DFT results

At the BEEF-vdW on rescaled rev-vdW-DF2 geometries level, a single Mg-for-Rh substitution 2.3 Å under the mixed Al–Rh termination of RhAl(110) (remark: the same calculation in rev-vdW-DF2 missed its lab check on pure metals) shows a Mg-for-Rh substitution energy vs. solid magnesium and rhodium of 2.04 eV and a ΔE_seg (this site minus the equivalent site at 4.3 Å depth) of -0.69 eV.

At the rev-vdW-DF2 level, the Zn_Si defect in the topmost plane of the Si-terminated (111) surface of NiSi2 (remark: this method missed its lab check on pure metals) shows a Zn-for-Si substitution energy vs. solid zinc and silicon of -0.03 eV and a ΔE_seg (this site minus the equivalent site at 4.6 Å depth) of 0.27 eV.